{"compound": "K2Te", "space_group": "Fm-3m", "system": "+0.5% biaxial strain in the (110) plane", "method": "PBE0@PBE", "calculated band gap Eg [eV]": 3.51}
{"compound": "Al2GaN3", "space_group": "I4/mmm", "method": "GGA-PBEsol", "volume per atom [A^3/atom]": 8.7}
{"compound": "ordered SnS0.5Te0.5", "system": "two-dimensional structure", "method": "LAK", "calculated band gap Eg [eV]": 0.83}
{"compound": "Zn2Cl3Br", "space_group": "P3m1", "method": "HSE06@PBE", "calculated min. direct gap [eV]": 4.427}
{"compound": "Pb3CaI8", "system": "two-dimensional structure", "method": "GGA-PBE", "unit cell dimension a [angstrom]": 9.299, "nearest-neighbor distance averaged over all atoms [angstrom]": 3.213, "out-of-plane distance between the outermost atoms [angstrom]": 3.744, "shortest Pb–neighbor distance in the first coordination shell [angstrom]": 3.272, "distance from lead to the furthest atom in its first coordination sphere [angstrom]": 3.272}
{"compound": "Fe2Ni", "space_group": "Fm-3m", "method": "RPBE", "volume per atom [A^3/atom]": 14.1}
{"compound": "GeSb2SeTe3", "system": "two-dimensional structure, in-plane strain: -1.5%, biaxial", "method": "revPBE", "remark": "doubtful", "E_vac − E_VBM [eV]": 4.81}
{"compound": "cuprite-structure Ag2O", "method": "GW (G₀W₀@PBE)", "calculated min. direct gap [eV]": 1.024, "experiment": "band gap = 1.2 eV"}
{"compound": "cubic perovskite CuCsCl3", "method": "PET-OMat-S (machine-learned potential)", "longitudinal sound velocity vl (polycrystalline) [km/s]": 3.862, "transverse acoustic velocity vT in polycrystalline form [km/s]": 2.124, "θD^el [K]": 242.2, "experiment": "CuCsCl3 (hexagonal perovskite, high-temperature phase, P63/mmc): transverse speed of sound = 440 m/s (434 K, soft c44 mode, long-wavelength limit, just above Jahn-Teller transition, approximate, inelastic neutron scattering)"}
{"compound": "ScYSi2O7", "space_group": "C2, monoclinic", "system": "+0.75% (001) biaxial strain", "method": "DFT-LDA", "CBM effective mass [m_e]": 1.95}
{"compound": "NbPO5", "space_group": "P4/nmm, tetragonal", "method": "GGA-PBEsol", "remark": "without LO-TO splitting", "highest optical phonon frequency at Γ [1/cm]": 1146}
{"compound": "CuInO", "space_group": "C2/c, monoclinic", "method": "r²SCAN", "unit cell dimension a [angstrom]": 6.908, "b [angstrom]": 6.426, "lattice parameter c [angstrom]": 10.11, "ρ [g cm⁻³]": 5.945, "nearest-neighbor distance averaged over all atoms [angstrom]": 2.003, "β (conventional cell) [degrees]": 104.7}